First-principles data

Q: What does HSE06 + transition-state theory with a kT/h prefactor give for a silicon dangling bond backed by two Si and one Ge near the interface of SiO$_{2}$ on Si$_{0.75}$Ge$_{0.25}$(110) biaxially strained to Si (0.8 Å into the Si0.75Ge0.25 from interface 2, total charge +1, reaction: Si-H + H on an anion → bare Si + H2) (remark: one path at one site in one model; the H2 is bound to the site; this method missed its lab check)?
A: The log10(k$_{rev}$/s⁻¹) with zero-point energy correction at 125 °C is 10.6 and the log10(k$_{rev}$/s⁻¹) with zero-point energy correction at 400 °C is 11.8.

Task: estimate the HISS + transition-state theory with a kT/h prefactor result for an ordinary Al–O bond near the interface between the Al$_{2}$O$_{3}$ film and the As-terminated In$_{0.5}$Ga$_{0.5}$As(001) surface (1.0 Å into the amorphous Al2O3 from interface 1, the upper As-terminated (001) face of In0.5Ga0.5As against Al2O3, total charge 0, reaction: Al-O + NH3 → Al-NH2 + H-O) (remark: one path at one site in one model; the bonds that change differ from those named; an end point may not be fully relaxed; the products have a lower arrangement; not checked against measurements).
Answer: log10(k$_{rev}$/s⁻¹) with zero-point energy correction at 125 °C 9.7 and log10(k$_{rev}$/s⁻¹) with zero-point energy correction at 400 °C 11.2

Task: estimate the r2SCAN+rVV10 + transition-state theory with a kT/h prefactor result for a regular Si-N bond near the nitrided SiO$_{2}$/4H-SiC interface on the polar faces (0.3 Å into the amorphous SiO2 from interface 1, the Si face, (0001), of 4H-SiC against nitrided SiO2, total charge 0, reaction: among the atoms of Si-N + HCl, a step that breaks Si-C and Cl-H and forms Si-Cl, Si-C and N-H) (remark: one path at one site in one model; a more direct path may be much lower; more than one step, with one saddle converged; not checked against measurements).
Answer: log10(k$_{rev}$/s⁻¹) with zero-point energy correction at 125 °C -9.5 and log10(k$_{rev}$/s⁻¹) with zero-point energy correction at 400 °C -0.1

Task: estimate the HSE06 + transition-state theory with a kT/h prefactor result for a near-interface Ge dangling bond with two Si and one Ge back-bonds at SiO$_{2}$ on strain-relaxed Si$_{0.5}$Ge$_{0.5}$(001) (0.5 Å into the Si0.5Ge0.5 from interface 2, total charge 0, reaction: Ge-H + HF → Ge-F + H2) (remark: one path at one site in one model; the products have a lower arrangement; not checked against measurements).
Answer: log10(k$_{rev}$/s⁻¹) with zero-point energy correction at 125 °C 0.0 and log10(k$_{rev}$/s⁻¹) with zero-point energy correction at 400 °C 5.5